First-principles data

formula & symmetry & system & method & remark & a_iso(¹⁷O) [MHz] & anisotropic ¹⁷O hyperfine coupling constant b (A∥ = a + 2b) [MHz] \\
\hline
α-Al2O3 & R-3c & Ru on Al's site, charge -2, spin 1/2, about C1 symmetry, nucleus: O with 3 Al at 1.75 to 1.86 Å and 1 Ru at 2.23 Å, 2.23 Å from the atom with the most spin & r²SCAN on HSE06 geometries & this charge is never the stable one; in a test radical the isotropic part was over 25% off the all-electron value & -82.5 & -9.86 \\